Computed values

intermetallic Y3PtPd2Sn3 (space group P-62m) was studied in DFT (PBEsol), where its ΔHf equals -1.04 eV per atom.